First-principles data

SOGGA gives tetragonal Nb4Mo3Cr(110) surface [P4/mmm] (film thickness 6.7 Å) a maximum site-projected spin moment of 1.511 μ_B.

HSE06 predicts that tetragonal Y2CdGe2 [P4/mbm] has a near-Fermi-level density of states (DOS, window half-width ≈ 0.4 eV) of 0.236 states/eV per atom.

r2SCAN predicts that orthorhombic Hf4RhPd(100) surface [Cmmm] (film thickness 9.2 Å) has a surface formation energy of 1.94 J m⁻².

r2SCAN gives monoclinic ordered Ba1.5Ca0.5LaNbO6 [Pm] (remark: doubtful) an average electron effective mass of 1.09 m0.